Computed values

InGa2AlO6 in R3 was studied in PBEsol, where its effective mass of electrons equals 0.24 m_0.
Within r²SCAN, Zr2HfGeO8 in Cm (on the lattice of Zr2TiGeO8) is found to have an effective mass of electrons of 0.99 m_0.
Within PBEsol, AgCu7O4 in P2/m (+0.75% biaxial strain in the (010) plane) (remark: doubtful: the k-points may have missed a band edge, or a crossing of bands) is found to have an effective mass of electrons of 1.02 m_0.
Within r²SCAN, SrZrO3 (strontium zirconium oxide) in P4mm is found to have an effective mass of electrons of 0.61 m_0.
Ba2SrTi3O9 in P4/mmm (-4.5% uniaxial strain along [100]) was studied in PBE, where its effective mass of electrons equals 0.58 m_0.
Within PBEsol, Nb2O5 in P2/m (-3% uniaxial strain along [010]) is found to have an effective mass of electrons of 0.76 m_0. Experimentally, unstrained Nb2O5 (phase not stated) has an electron mass of 3 m_e (density-of-states).
A two-dimensional crystal of Ga4TeSeS2 was studied in PBEsol, where its effective mass of electrons equals 0.21 m_0.
Within LDA, HfGeO4 (hafnium germanate) in P-421m is found to have an effective mass of electrons of 0.39 m_0.